Simulation summary

Task: estimate the r2SCAN result for Zr₄MnZn₃ (space group P4/mmm).
Answer: color coordinate L* 77, CIELAB a* 1, CIELAB b* 1 and CIELAB chroma C* 1

Task: estimate the HSE06 result for YAuSe₂ (space group Ima2).
Answer: theoretical electronic band gap 1.48 eV

Task: estimate the HSE06 result for ScAuGe (space group P6₃mc).
Answer: theoretical electronic band gap 0.00 eV

Q: What does r2SCAN shifted to the HSE06 gap give for stronalsite (Na₂SrAl₄Si₄O₁₆)?
A: The refractive index along the a axis at 589 nm is 1.55, the refractive index nb at 589 nm is 1.56 and the index of refraction for c-polarized light (589 nm) is 1.56.
Experimentally, Na2SrAl4Si4O16 (Iba2) has a refractive index of 1.563 (stronalsite, at 589 nm, least principal value) and a refractive index of 1.574 (stronalsite, at 589 nm, greatest principal value).